First-principles data

Q: What does r²SCAN give for Os migration by the vacancy mechanism in RuAl (Pm-3m) (on Ru's site, paired with a vacancy of Ru)?
A: The Bader charge of Os in the lowest-energy configuration is -2.65 e, the magnetic moment of Os in the lowest-energy state is 0 μ_B, the relaxation volume Ω$_{rel}$ of the lowest-energy state is -1.4 Å^3, the d$_{min}$(Os-Al) in the lowest-energy configuration is 2.59 angstrom and the d$_{min}$(Os-Ru) in the lowest-energy configuration is 2.97 angstrom.

Q: What does PBEsol ΔSCF on r2SCAN+rVV10 geometries give for a C atom (in C2H5Zn; bonded to 3 H and C) of reacted ZnEt2 (split into C2H6OZn (with OH from the slab, on O) and C2H5 (on Ge)) on Ge(100)-(2×1), with one OH and one H on each dimer, and every OH on the same side of the row (coverage 0.78 per nm²) (remark: its lab check passed, but had no case like this; other products may be lower)?
A: The C 1s binding energy (referenced to the vacuum level of the adsorbate-free surface, calibrated to one measured line) is 289.07 eV.

Task: estimate the r2SCAN on HSE06 geometries result for aluminum substituting for yttrium paired with aluminum substituting for yttrium in C-type Y$_{2}$O$_{3}$ (charge +1, spin 1/2, on the Y site with 6 O at a mean 2.28 Å and the Y site with 6 O at a mean 2.28 Å, about C1 symmetry, nucleus: O with 1 Al at 1.97 Å and 2 Y at 2.50 to 2.52 Å, with the most spin) (remark: a lower, rearranged state exists; in a test radical the isotropic part was over 25% off the all-electron value).
Answer: ¹⁷O isotropic hyperfine coupling constant -93.3 MHz and ¹⁷O anisotropic hfi parameter (A∥ − a)/2 -115 MHz

Q: What does r²SCAN give for Si substituting for Co at the coincidence interface of Si-terminated CoSi2(111) with Ru(0001) (1 antisite/0.86 nm², supercell matching 7:13 surface cells, rotation θ = 5.2°, ε(Ru) = 2%, 2%) (remark: not checked against measurements; an idealized interface, with no sites tried inside the Ru; the conductor would break within itself first)?
A: The free-surface segregation energy from a substitutional site in bulk CoSi2 (negative if bound) (antisite atom on the Ru fracture surface) is -1.46 eV.

Q: What does rev-vdW-DF2 give for the band of the umbrella of CH3 bonded to C (mixed with the wag of CH2 bonded to C and N; 2 modes per cell) at the reacting site before the step O-H* + O-SiH2(NEt2)* → (O)2SiH2* + HNEt2 (earlier: SiH2(NEt2)2 binds at O-H and loses NEt2 as HNEt2) on amorphous InGaZnO4 with 6.9 OH per nm² (1.2 nm² cell) (remark: such values missed their lab check in r2SCAN+rVV10; one small patch, and a learned potential made the glass)?
A: The intensity-weighted band centre (harmonic) is 1357 cm^-1.

Q: What does transition-state theory on PBEsol with r2SCAN+rVV10's prefactor give for a single magnesium adatom at an A-type step, with its square microfacet, on Cu(111) (remark: the same calculation in r2SCAN+rVV10 missed its lab check on barriers)?
A: The hop frequency per pathway for crossing the descending step at 25 °C is 26000 s⁻¹, the hop frequency per pathway for crossing the descending step at 100 °C is 1e+06 s⁻¹, the hop frequency per pathway for crossing the descending step at 250 °C is 6.9e+07 s⁻¹ and the hop frequency per pathway for crossing the descending step at 400 °C is 7.1e+08 s⁻¹.

Task: estimate the r2SCAN+rVV10//rev-vdW-DF2 result for the reaction Rh(EtCp)(cod)* → Rh(cyclo[C(CHCH3)CHCHCHCH])(cod)* + H* on Rh(100) (cod: 1,5-cyclooctadiene) (remark: this method puts whole depositions too far uphill; an adsorbed state has a lower form, perhaps behind a barrier; an adsorbate's ring lies on the surface, and has nearly left its metal).
Answer: reaction energy with each species adsorbed separately -2.38 eV

Task: estimate the HSE06 result for a vacant arsenic site near the boundary between the HfO$_{2}$ overlayer and gallium-terminated GaAs(001) (at 1.8 Å into GaAs off interface 1, the cation-terminated GaAs (001) upper face bordering HfO$_{2}$, with bonds to 4 Ga) (remark: one site in one model; this method missed its lab check; includes rebonding).
Answer: configuration coordinate displacement ΔQ for the +3/+1 transition 15.3 amu^½ Å

Task: estimate the DD-RSH-CAM result for interstitial silicon in cubic BN (remark: a lower state may be missing; the guest may have taken a host atom's site; this method missed its lab check on levels).
Answer: zero-phonon line energy E$_{ZPL}$ for capture of an electron by the defect with charge +2 3.51 eV, Franck–Condon shift for electron capture at charge +2 1.23 eV, average phonon energy for electron capture in charge state +2 82 meV, Huang–Rhys factor S (lower bound, electron capture, q = +2) 15.0, classical barrier height E$_{b}$ for radiationless electron capture at defect charge +2 1.06 eV and emission peak energy for radiative electron capture in charge state +2 2.28 eV

Task: estimate the r²SCAN result for a Zn atom (with a share of the trapped electrons; neighbours O at 1.95, 2.02 and 2.12 Å; nearest metal Zn at 2.48 Å; 1.62 Å from the defect) at an O vacancy (charge 0; the missing O was bonded to 4 Zn; nearest metals Zn at 1.6 Å, Zn at 1.8 Å, Zn at 1.9 Å, Zn at 2.1 Å and Zn at 3.5 Å) in non-crystalline In-Zn oxide of metal composition In:Zn = 1:3 (remark: such values missed their lab check; a learned potential made the glass).
Answer: zinc-67 quadrupolar coupling C_Q 21.4 MHz and quadrupolar asymmetry parameter η$_{Q}$ 0.51

Task: estimate the HSE06 result for a free-standing 2H-MoSe$_{2}$ monolayer containing C_Se next to V_Se in the opposite Se sublayer (remark: a lower bound, as the guest's own compounds aren't counted; not checked against measurements).
Answer: E$_{f}$(q=0) under Mo-rich conditions with graphite as the C reference 2.64 eV and E$_{f}$(q=0) under Se-rich conditions with graphite as the C reference 4.95 eV

Task: estimate the PBEsol result for polar orthorhombic Hf$_{0.75}$Zr$_{0.25}$O$_{2}$ with Ti substituting for 3.12% of the cations (fully relaxed (zero stress), one Hf$_{23}$Zr$_{8}$TiO$_{64}$ SQS realization, single ferroelectric domain, Voigt axes 1 ∥ long lattice vector and 3 ∥ P counted from fluorite) (remark: not checked against measurements).
Answer: e33 -1.47 C m⁻², e31 -1.84 C m⁻², e32 -1.64 C m⁻², e15 -0.32 C m⁻² and e24 0.72 C m⁻²

Task: estimate the PBEsol on r2SCAN geometries result for antimony diffusing by the vacancy mechanism in Ti$_{2}$AlC (P6$_{3}$/mmc, no. 194) (substituting for Al, as a complex with a vacant Al site) (remark: not checked against measurements; activation energies built on it missed their lab check).
Answer: migration energy in the (001) plane 0.90 eV and highest saddle-point energy for solute jumps, relative to the most stable solute–vacancy pair 0.82 eV

Q: What does ωB97M-V//ωB97X-D3(BJ) give for the gas-phase dissociative ionization e⁻ + Mg(SMe)2 → Mg(SMe) + SMe⁺ (rearranged) + 2 e⁻ (remark: not checked against measurements)?
A: The thermochemical threshold at 0 K is 11.10 eV.

Task: estimate the HSE06 result for a Ga dangling bond (backed by three N) near the interface of SiO2 on GaN(1-100) (0.7 Å into the GaN from interface 2, total charge 0, reaction: Ga• + HF → Ga-F + H) (remark: one path at one site in one model; an end point may not be fully relaxed; more than one step, with one saddle converged; not checked against measurements).
Answer: forward reaction barrier 1.64 eV and reverse energy barrier 0.75 eV

Q: What does r2SCAN on r2SCAN+rVV10 geometries give for the reaction Si-Si + HBr → Si-Br + H-Si of one molecule with one Si-Si bond in hydrogenated amorphous Si network (H$_{12}$Si$_{108}$) in which 10% of the atoms are H (at one reaction site screened for a low transition-state energy, with a 2.43 Å bond, first shell of attacked Si: 4 Si, of leaving Si: 4 Si at 94°, 104° and 126° from that bond) (remark: barely checked against measurements; a learned potential made the glass; probably about 0.2 eV too low, to judge by coupled cluster on molecules)?
A: The energy barrier relative to the most stable pre-reaction complex at the bond is 0.37 eV.

Q: What does r²SCAN give for a Ga atom (bonded to 4 O at 1.82 to 1.86 Å) (the lower in coupling of 2 such) in non-crystalline Ga-Zn oxide of metal composition Ga:Zn = 2:1 (quenched, defect-free, sample ID 3) (remark: such values missed their lab check; a learned potential made the glass)?
A: The ⁷¹Ga NMR quadrupolar coupling parameter C_Q is 10.1 MHz and the quadrupolar asymmetry parameter η$_{Q}$ is 0.46.

Task: estimate the DD-r2SCAN result for C on O's site next to La on Hf's site in HfO2 (Pca21) (in its lowest form at each charge) (remark: not checked against measurements).
Answer: charge-state transition level (0/−) referenced to the VBM 3.74 eV, ∂(ε(0/-1) − E$_{VBM}$)/∂P -1 meV/GPa and ∂(E$_{CBM}$ − ε(0/-1))/∂P 12 meV/GPa

Task: estimate the r2SCAN-D4/SMD//B3LYP-D4 result for the Si-H bond cleavage of cluster Si(GeH$_{3}$)$_{3}$-H (SiGe model) by OH⁻(aq) with N(CH$_{3}$)$_{4}$⁺(aq) (3 additional explicit water molecules, 1 M preassociated etchant, associative pathway) (remark: this method missed its lab check).
Answer: Gibbs free energy barrier at 25 °C (largest rise from the reactants or any preceding minimum) 74.5 kJ mol⁻¹ and log10 k (Eyring, per bond, k in s⁻¹, 25 °C, 1 M preassociated etchant) -0.3

Q: What does ωB97X-D3(BJ) give for the gas-phase ligand exchange Ru(CH2CHCH2)2(cod) + SiH3N(CH3)2 → Ru(CH2CHCH2)(N(CH3)2)(cod) + SiH3CH2CHCH2 (cod: 1,5-cyclooctadiene)?
A: The d(Ru–N) of the new bond in the first product is 2.08 angstrom, the MBO(Ru–N) for the new bond in the first product is 0.69, the partial atomic charge (Hirshfeld) on Ru in product 1 is 0.41 e, the length of the newly formed Si–C bond in the second product is 1.88 angstrom, the Mayer bond order of the new Si-C bond in the second product is 1.03 and the Hirshfeld charge on Si in the second product is 0.31 e.

Task: estimate the RPBE on r2SCAN geometries result for chromium substituting for scandium in ScAl (Pm$\bar{3}$m, no. 221) (remark: not checked against measurements).
Answer: heat of solution of chromium (references: bulk Cr and bulk Sc) 1.22 eV

Task: estimate the BEEF-vdW on rev-vdW-DF2 geometries result for an ordered monolayer of the phosphonic acid C18H39O3P (R-PO(OH)2 → RPO3H* + H*, R = octadecyl, H* on a surface anion) on pristine RuO$_{2}$(110) (molecular coverage 5.1 nm⁻², 2 per periodic cell) (remark: this kind of calculation missed its lab check; r2SCAN+rVV10's magnetism here may be an artefact; such changes were mostly too negative; not every molecule is bonded to the surface; protons moved, so the layer isn't quite the equation's product; without spin, though the layer may be magnetic).
Answer: work function change upon coating -0.73 eV

Task: estimate the r2SCAN+rVV10 result for one C atom on free-standing monolayer h-BN with a four-atom hole (one N and its three neighbours) (remark: barely checked against measurements).
Answer: E$_{ads}$ at the preferred site (vs. isolated atom, > 0 if bound) 10.44 eV and relative stability vs an adatom on the pristine sheet at the deepest site (negative = more stable) -9.38 eV

Q: What does RPBE//rev-vdW-DF2 give for the reaction Ru(chd)(CO)* → Ru(chd)* + CO* on Ru(10-11) (chd: 1,3-cyclohexadiene) (remark: an adsorbate's ring lies on the surface, and has nearly left its metal; the barrier may be far too high, as the path may not begin at the reactant's lowest pose)?
A: The activation energy (E$_{a}$) relative to the adsorbed reactant state is 0.36 eV.